Relaxed structures from a DFT study of these cases:
- cleavage on the (211) plane of SrF2 (Fm-3m); fluorite-type structure
- the (211) surface of SrF2 (Fm-3m); fluorite-type structure, cut between atomic planes 1.18 Å apart, with Sr and F outermost on both sides

They can include metastable forms, forms that only their symmetry keeps from distorting, and reference structures, such as a clean host or a free molecule. Many lattices were held, and may come from another functional. Learned potentials proposed many of the starting structures, and made any amorphous part.

A slab (26 F and 13 Sr atoms), relaxed in r2SCAN with the first 9 atoms held:
39
Lattice="4.0932 0 0 0 10.0262 0 0 0 26.7" pbc="T T F"
F 2.047 4.178 12.158
Sr 2.047 6.684 12.158
F 2.047 9.191 12.158
F 0 0.836 13.34
Sr 0 3.342 13.34
F 0 5.849 13.34
Sr 2.047 0 14.521
F 2.047 2.507 14.521
F 2.047 7.52 14.521
F 0 0.862 6.24
F 0 5.512 6.292
Sr 0 3.28 6.492
F 2.047 2.559 7.382
F 2.047 7.649 7.525
Sr 2.047 9.994 7.452
Sr 0 6.676 8.447
F 0 9.257 8.612
F 0 4.062 8.709
F 2.047 0.856 9.755
F 2.047 5.808 9.764
Sr 2.047 3.348 9.886
F 0 2.473 11.02
F 0 7.508 10.952
Sr 0 9.992 10.97
F 0 4.211 15.659
Sr 0 6.719 15.709
F 0 9.202 15.728
Sr 2.047 3.336 16.794
F 2.047 0.876 16.915
F 2.047 5.828 16.924
F 0 2.622 17.97
F 0 7.454 18.068
Sr 0 0.009 18.232
Sr 2.047 6.716 19.227
F 2.047 9.061 19.154
F 2.047 4.125 19.297
Sr 0 3.404 20.187
F 0 1.172 20.387
F 0 5.822 20.439

A slab (26 F and 13 Sr atoms), relaxed in r2SCAN with the first 9 atoms held:
39
Lattice="4.0932 0 0 0 10.0262 0 0 0 26.7" pbc="T T F"
F 2.047 4.177 12.16
Sr 2.047 6.684 12.16
F 2.047 9.19 12.16
F 0.001 0.835 13.341
Sr 0.001 3.342 13.341
F 0.001 5.848 13.341
Sr 2.047 -0.001 14.523
F 2.047 2.506 14.523
F 2.047 7.519 14.523
F 2.047 3.836 5.233
Sr 0.001 3.119 6.165
F 0.001 0.697 6.276
F 2.047 2.368 7.529
F 2.047 7.507 7.513
Sr 2.047 9.968 7.461
F 0.001 4.264 8.4
Sr 0.001 6.734 8.644
F 0.001 9.19 8.669
Sr 2.047 3.356 9.74
F 2.047 0.82 9.826
F 2.047 5.834 9.817
F 0.001 2.558 10.923
Sr 0.001 0.019 10.988
F 0.001 7.516 10.979
Sr 0.001 6.664 15.694
F 0.001 9.193 15.704
F 0.001 4.125 15.76
F 2.047 0.849 16.865
Sr 2.047 3.327 16.942
F 2.047 5.863 16.857
F 0.001 7.519 18.014
Sr 0.001 9.976 18.039
F 0.001 2.419 18.283
F 2.047 4.315 19.153
Sr 2.047 6.741 19.222
F 2.047 9.202 19.169
F 0.001 5.986 20.406
Sr 0.001 3.564 20.517
F 2.047 2.847 21.449
